Calculated properties

1. film of HfSi(210) (Pnma) on Sr3P2O8(01-15) (R-3m): r2SCAN+rVV10 with HSE06 band edges (remark: this method failed a lab check: a barrier's change between two metals on one substrate) Schottky barrier Φn 2.84 eV, Schottky barrier Φp 4.70 eV
2. film of Sn(100) (I41/amd) on LaBO3(011) (Pnma): r2SCAN+rVV10 with HSE06 band edges (remark: this method failed a lab check: a barrier's change between two metals on one substrate) Schottky barrier Φn 3.68 eV, Schottky barrier Φp 3.06 eV
3. Rh(110) (Fm-3m)/RuTe2(110) (Pa-3): r2SCAN+rVV10 (remark: this method failed a lab check: work of separation) work of separation W_sep 2.75 J m⁻²
4. Lu2WO6(001) (P2/c)/Cu2SnS3(010) (Cc) interface: r2SCAN+rVV10 with HSE06 band edges VBO (Lu2WO6 relative to Cu2SnS3) -2.99 eV, CBO (Lu2WO6 relative to Cu2SnS3) 1.15 eV
5. MoOs gate on a-ZrO2: r2SCAN meta-GGA (remark: a learned potential made the glass) work function of the separated electrode 4.202 eV, work per unit area to separate the interface without relaxation 2.829 J m⁻²
6. P21/c HfO2(11-1) on C2/m HgCdO2(100): r2SCAN+rVV10 with HSE06 band edges VBO (HfO2 relative to HgCdO2) -0.38 eV, CBO (HfO2 relative to HgCdO2) 3.43 eV
7. YB6(111)–Au(001) interface: r2SCAN+rVV10 work of separation W_sep 1.97 J m⁻², W_adh (upper limit 2 × metal surface energy) 1.97 J m⁻², equilibrium wetting angle θeq 66 deg, interface distance d_int 1.76 Å
8. Y in Cu: r2SCAN meta-GGA sensitivity of stacking-fault energy to solute concentration -4.246 mJ/m² per at.%, pure-metal stacking-fault energy 51.074 mJ/m², volume misfit of the solute atom 16.639 Å³
9. Fm-3m HfO2(110), distorted by relaxation, on Pm-3m RuAl(110): r2SCAN+rVV10 (remark: this method missed its lab check) zero-frequency relative permittivity of the film's bulk crystal in the out-of-plane direction 31.9, bulk high-frequency dielectric constant of the film material along the film normal 4.93
10. interface of LaScO3 with KTaO3 on GdScO3(001): a dielectric-dependent hybrid + spin-orbit coupling VBO (LaScO3 relative to KTaO3) 0.170 eV, theoretical energy gap of LaScO3 6.209 eV, theoretical energy gap of KTaO3 3.798 eV
11. amorphous Hf0.6B0.4O1.8 on InGaAs2: r2SCAN with hybrid band edges (remark: a learned potential made the glass; this method failed its lab check) CBO (Hf0.6B0.4O1.8 relative to InGaAs2) 3.467 eV, VBO (InGaAs2 relative to Hf0.6B0.4O1.8) 3.024 eV
12. La2Ni3 contact on SiGe(001): r2SCAN meta-GGA γ_int -1.26 J m⁻²
13. film of NbP(101) (I41md) on CaP(10-10) (P-62m): r2SCAN+rVV10 with HSE06 band edges (remark: this method failed a lab check: a barrier's change between two metals on one substrate) Schottky barrier Φn 0.12 eV, Schottky barrier Φp 0.91 eV
14. H as an interstitial at the interface of Al(001) on Si(001), 1.69×10¹⁴ per cm²: r2SCAN meta-GGA (remark: the contact is strongly strained; an idealized interface; this method failed its lab check) interface segregation energy E_seg with respect to bulk Si -1.33 eV, interface segregation energy E_seg with respect to bulk Al -0.50 eV, impurity energy in bulk aluminum relative to bulk silicon -0.82 eV
15. Bi in place of Si at the interface of WSi2(110) on Si(001), 1.12×10¹⁴ per cm²: r2SCAN meta-GGA (remark: an idealized interface; this method failed its lab check) dopant-induced shift of the electron Schottky barrier -0.12 eV
16. Zr-ended ZrB2(0001)–Sc(0001) interface: r2SCAN+rVV10 work of separation W_sep 3.42 J m⁻², W_adh (upper limit 2 × metal surface energy) 3.00 J m⁻², equilibrium wetting angle θeq 0 deg, interface distance d_int 2.83 Å
17. AlAs(111)A (F-43m)/Ag3PSe4(010) (Pmn21): r2SCAN+rVV10 work of separation W_sep 0.85 J m⁻², shortest interfacial contact distance 2.47 Å, potential step due to the interface dipole -0.30 eV
18. Pt2Ge contact on ZnO(000-1): r2SCAN with HSE06 band edges (remark: this method failed its lab check) Schottky barrier Φn 0.30 eV, Schottky barrier Φp 2.20 eV
19. Sn-ended SrSnO3(010)–CuZn(110) interface: r2SCAN+rVV10 interface distance d_int 1.73 Å
20. largely disordered Ti3Ni on amorphous ZrO2 with 2 O/nm² between them: r2SCAN meta-GGA (remark: a learned potential made the glass; this method failed its lab check) effective metal work function 3.584 eV
21. Ti3Au contact on InAs(110): r2SCAN with HSE06 band edges (remark: this method failed its lab check) Schottky barrier Φn -0.37 eV, Schottky barrier Φp 0.62 eV
22. Si(110)/SiO2 interface with interstitial Fe, abrupt model, 1.59×10¹⁴ cm⁻²: HSE06 hybrid DFT (remark: a nearly equal site gives another shift; energies inside the insulator are largely the cost of charging the slab; an idealized interface; this method failed its lab check) E(interstitial in Si interior) − E(main interface site) -0.11 eV, energy change on moving from the main interface site to an interstitial site in the interface 0.00 eV
23. Cr(110) on ZrO2-ended BaZrO3(001) (cubic perovskite structure): r2SCAN+rVV10 interface distance d_int 1.63 Å
24. Mo2C on GaAs(110): r2SCAN meta-GGA γ_int 1.77 J m⁻²
25. film of HfB12(100) (Fm-3m) on ZnSiN2(010) (Pna21): r2SCAN+rVV10 with HSE06 band edges (remark: this method failed a lab check: a barrier's change between two metals on one substrate) Schottky barrier Φn 1.95 eV, Schottky barrier Φp 2.93 eV
26. TaMoN(001) (P4/nmm)/Zr2Ni(101) (I4/mcm): r2SCAN+rVV10 work of separation W_sep 3.17 J m⁻², shortest interfacial contact distance 2.11 Å, Φ(TaMoN) − Φ(Zr2Ni) -0.66 eV
27. Pm-3m SrTl(100) on P4/mmm MnIr(112): r2SCAN+rVV10 work of separation W_sep 2.93 J m⁻², shortest interfacial contact distance 2.77 Å, Φ(SrTl) − Φ(MnIr) -0.21 eV
28. CaMg2As2(0001) (P-3m1)/NaTmS2(0001) (R-3m) interface: r2SCAN+rVV10 with HSE06 band edges (remark: 4f levels left out) VBO (CaMg2As2 relative to NaTmS2) 1.22 eV, CBO (CaMg2As2 relative to NaTmS2) -0.10 eV
29. Zn in place of Al or Ga at the interface of Al0.25Ga0.75As on GaAs(001), 1.56×10¹⁴ per cm²: r2SCAN meta-GGA dopant energy on the Ga sublattice deep inside Al0.25Ga0.75As, relative to the primary interface site 0.06 eV, dopant energy on the Al sublattice deep inside Al0.25Ga0.75As, relative to the primary interface site 0.05 eV
30. film of HfGe2(001) (Cmcm) on AgScSe2(10-14) (P-3m1): r2SCAN+rVV10 with HSE06 band edges (remark: this method failed a lab check: a barrier's change between two metals on one substrate) Schottky barrier Φn 0.65 eV, Schottky barrier Φp 0.70 eV
31. Pbcm TlF(100) on Pnnm FeSe2(001): r2SCAN+rVV10 work of separation W_sep 0.38 J m⁻², shortest interfacial contact distance 2.84 Å, potential step due to the interface dipole -0.78 eV
32. BiF3(010) (Pnma)/GaN(100) (F-43m): r2SCAN+rVV10 work of separation W_sep 2.85 J m⁻², shortest interfacial contact distance 1.89 Å, potential step due to the interface dipole -1.45 eV